WC predicts that MnSe [R-3m] has a total magnetic moment per atom of 0.00 μ_B/atom.
r²SCAN+rVV10 gives FeK2GeTe4 [I-42m, No. 121] (uniaxial strain ∥ [001]: +1%) a total magnetic moment per atom of 0.50 μ_B/atom.
PBEsol+SOC gives BeMnGeSiAs4 [I-4, No. 82] a total magnetic moment per atom of 0.62 μ_B/atom.
MVS predicts that NiNb2O6 [C2/m] has a total magnetic moment per atom of 0.22 μ_B/atom.
r2SCAN gives full-Heusler Co2MnSi (biaxially strained by +0.5% in the (001) plane) a total magnetic moment per atom of 1.25 μ_B/atom. When unstrained Co2MnSi (L2_1 Heusler, Fm-3m) is measured, the saturation moment per atom is 1.25 μB.
PBE0 gives NiCu2SiO4 [P2/m, No. 10] (uniaxial strain ∥ [001]: -0.8%) a total magnetic moment per atom of 0.25 μ_B/atom.
PBEsol+SOC gives MnIr3 [P4/mmm] (+2.25% biaxial strain in the (110) plane) (remark: not the ground state) a total magnetic moment per atom of 0.00 μ_B/atom.
HSE06 gives Ir2CoNi [C2/m] (+0.75% uniaxial strain along [100]) a total magnetic moment per atom of 1.08 μ_B/atom.
WC gives Ni3Co2Cu [P-3m1] (on the lattice of Ti3Co2Cu) a total magnetic moment per atom of 0.97 μ_B/atom.
rVV10 gives Fe2Ga2S5 [P-3m1] (remark: not the ground state) a total magnetic moment per atom of 0.80 μ_B/atom.
HSE06 gives AlSn2Mn3 [Cmmm, No. 65] (remark: not the ground state) a total magnetic moment per atom of 2.17 μ_B/atom.
AM05 gives Ni3W [R-3m, No. 166] a total magnetic moment per atom of 0.39 μ_B/atom.
LDA gives Al3Cu4Mo [P4/mmm, No. 123] (cell parameters taken from MoRu4Al3) a total magnetic moment per atom of 0.03 μ_B/atom.
r2SCAN predicts that IrCo4 [I4/m] has a total magnetic moment per atom of 1.73 μ_B/atom.
r2SCAN gives Mn2Fe2HfZrSi4 [C222] (+5.4% shear strain between [010] and [001]) a total magnetic moment per atom of 0.97 μ_B/atom.
AM05 gives MnW3 [Cmmm, No. 65] a total magnetic moment per atom of 0.37 μ_B/atom.